Simulation summary

At the r2SCAN meta-GGA level, monoclinic MgAlO(PO4) (No. 14) shows a mean on-site force constant Φii of Mg of 166 N/m, a mean on-site force constant Φii of Al of 478 N/m, a mean on-site force constant Φii of P of 1062 N/m and a mean on-site force constant Φii of O of 367 N/m.